Computed values

RPBE ΔSCF on r²SCAN+rVV10 geometries predicts that a surface Rh atom (bonded to 9 Rh, and to 2 C of the adsorbate; 0.2 Å above the adsorbate-free surface's top heavy atom; one of 3 alike) beside intact adsorbed benzene on adsorbate-free Rh(111) (adsorbate coverage of 1.01 per nm²) (remark: its lab check passed, but had no case like this) has a binding energy of the Rh 3d5/2 photoemission line (zero at the Fermi level, calibrated using one measured line) of 307.14 eV and a Rh 3d5/2 chemical shift referenced to the substrate's own Rh 3d5/2 line of -0.08 eV.